V_O near the SiO2/Si3N4 interface, 2-coordinated site (all Si) in amorphous SiO2, 5.1 Å away from interface 1 | r²SCAN (remark: one site in one model; includes a wider rearrangement of the stack; not converged with the cell's size; the same calculation in HSE06 missed its lab check) | transition level above valence band of amorphous Si3N4 (+2/0) 0.44 eV